Simulation summary

With hybrid DFT (HSE06), we obtain for hexagonal strontium gallium oxide SrGa2O4 in P6_3, No. 173 (temperature: 300) a lattice thermal conductivity along c at 300 K by the Boltzmann equation in HSE06 of 1.04 W/(m K).
With HSE06+D3, we obtain for orthorhombic LaI2Br in Cmcm, No. 63 (temperature: 300) a lattice thermal conductivity along c at 300 K by the Boltzmann equation in HSE06 of 2.75 W/(m K).
With hybrid DFT (HSE06), we obtain for orthorhombic mercury cadmium sulfide HgCd2S3 in Imm2, No. 44 (temperature: 300) a lattice thermal conductivity along c at 300 K by the Boltzmann equation in HSE06 of 2.80 W/(m K).
With hybrid DFT (HSE06), we obtain for Y2O2Se in P-3m1 (temperature: 300) a lattice thermal conductivity along c at 300 K by the Boltzmann equation in HSE06 of 12.87 W/(m K).
Calculations on tetragonal cadmium beryllium telluride CdBe4Te5 in I-4m2, No. 119 (temperature: 300) with hybrid DFT (HSE06) yield a lattice thermal conductivity along c at 300 K by the Boltzmann equation in HSE06 of 6.00 W/(m K).
With HSE06+D3, we obtain for InGeSe in R-3m (temperature: 300) a lattice thermal conductivity along c at 300 K by the Boltzmann equation in HSE06 of 2.76 W/(m K).
With hybrid DFT (HSE06), we obtain for CdHfO3 in Pnma (temperature: 300) a lattice thermal conductivity along c at 300 K by the Boltzmann equation in HSE06 of 3.27 W/(m K).
With hybrid DFT (HSE06), we obtain for CuInTeS in Cc (temperature: 300) a lattice thermal conductivity along c at 300 K by the Boltzmann equation in HSE06 of 6.01 W/(m K).
With hybrid DFT (HSE06), we obtain for trigonal calcium ytterbium oxide Ca2YbO3 in P-3m1, No. 164 (temperature: 300) a lattice thermal conductivity along c at 300 K by the Boltzmann equation in HSE06 of 5.09 W/(m K).
Calculations on trigonal YAlTeO6 in P-31c, No. 163 (temperature: 300) with hybrid DFT (HSE06) yield a lattice thermal conductivity along c at 300 K by the Boltzmann equation in HSE06 of 9.67 W/(m K).
With HSE06+D3, we obtain for rhombohedral Sb2Te3 in R-3m (temperature: 300) a lattice thermal conductivity along c at 300 K by the Boltzmann equation in HSE06 of 1.33 W/(m K). In the lab, Sb2Te3 (R-3m) shows a thermal conductivity of 1 W/(m K) (along c, bulk, approximate).
With hybrid DFT (HSE06), we obtain for trigonal LuSnSbO6 in P312, No. 149 (temperature: 300) a lattice thermal conductivity along c at 300 K by the Boltzmann equation in HSE06 of 11.75 W/(m K).
With hybrid DFT (HSE06), we obtain for orthorhombic hafnium zirconium nitride Hf2ZrN4 in Cmcm, No. 63 (temperature: 300) a lattice thermal conductivity along c at 300 K by the Boltzmann equation in HSE06 of 8.09 W/(m K).
Calculations on chalcopyrite CuAlS2 in I-42d, No. 122 (temperature: 300) with hybrid DFT (HSE06) yield a lattice thermal conductivity along c at 300 K by the Boltzmann equation in HSE06 of 6.15 W/(m K).
Calculations on orthorhombic magnesium beryllium telluride MgBe2Te3 in Cmc2_1, No. 36 (temperature: 300) with hybrid DFT (HSE06) yield a lattice thermal conductivity along c at 300 K by the Boltzmann equation in HSE06 of 19.06 W/(m K).
With hybrid DFT (HSE06), we obtain for Cu2HgSiSe3S in Cm (temperature: 300) a lattice thermal conductivity along c at 300 K by the Boltzmann equation in HSE06 of 1.34 W/(m K).